Simulation summary

Crystal	Case	Method	Minimum bond length from adsorbed-species nitrogen to surface ruthenium [Å]	N–O bond distance in the adsorbate [Å]
NO on the Ru(0001) surface at a hexafluoroacetylacetonate precoverage of 1.3 nm⁻²	1.59 nm² cell, hfac: hexafluoroacetylacetonate	rev-vdW-DF2	2.03	1.23